[r²SCAN] Zr4NiCu in I422, (332) surface, no spin: electron work function = 3.82 eV